DFT results

Task: estimate the r2SCAN+rVV10 result for the (110) surface of NaTlBr$_{4}$ (space group P2$_{1}$/c, No. 14).
Answer: surface energy per unit area 0.1 J m-2

Q: What does r2SCANh give for HgNi$_{3}$O$_{4}$ (space group P$\bar{3}$m1, No. 164)?
A: The volume is 11 Å³/atom.

Task: estimate the DFT-r2SCAN result for the (111) surface of Co20Al3B6 (space group Fm-3m) (another cut).
Answer: surface energy per unit area 2.3 J m-2

Task: estimate the DFT-r2SCAN result for the (110) surface of MnFeSn (space group Pnma, No. 62).
Answer: work function φ 4.2 eV

Task: estimate the HSE06+D3 result for CmPS3 (space group P21/m).
Answer: volume 19 Å³/atom

Task: estimate the DFT-r2SCAN result for Fe$_{8}$Pd$_{9}$Pt$_{9}$ (space group P4/m, No. 83).
Answer: G 72 GPa and Young's modulus of elasticity 194 GPa

Task: estimate the DFT-r2SCAN result for the (0001) surface of Sc2GaVN2 (space group P63/mmc).
Answer: surface energy per unit area 1.9 J m-2

Task: estimate the r2SCAN+U result for ZrV$_{2}$O$_{6}$ (space group C2/c, No. 15).
Answer: density ρ 5.06 g/cm^3 and decomposition energy ΔE$_{d}$ (compound minus competing phases) 26 meV per atom

Q: What does DFT-r2SCAN give for the (112) surface of TiNbMn$_{4}$Sb$_{2}$ (space group P4/mmm, No. 123)?
A: The surface energy per unit area is 0.9 J m-2.

Task: estimate the DFT-r2SCAN result for Sc3VCr2CH (space group Fd-3m).
Answer: net magnetization 0.6 Bohr magnetons per atom

Task: estimate the DFT-r2SCAN result for spinel ZnGa2O4 (space group Fd-3m) (no spin).
Answer: formation energy -2.0 eV atom⁻¹

Q: What does revTPSS give for Zr12Nb3Ni15In10Bi5 (space group C2)?
A: The volume is 19 Å³/atom.